First-principles data

Ca3 La1 O4 in #221 by r2SCAN -> surface energy for the energetically favored orientation and termination 0.61 J m⁻², work function ϕ of the energetically favoured termination of the easiest-to-form crystal face 3.07 eV